Calculated properties

compound  symmetry  system  functional  remark  surface energy [J/m²]
Ga₂Os  Fddd  (311)-oriented surface  r2SCAN+rVV10  -  2.07
Mg₂Cu₃SbO₆  C2/m  (131̄)-oriented surface  r²SCAN  -  1.03
Ru₈Ag₈O₂₇  R3m  (011̄2)-oriented surface  r²SCAN  -  0.90
Ba₇Sr₆HgO₂₈  P1̄  (021)-oriented surface  r²SCAN  may be polar  0.48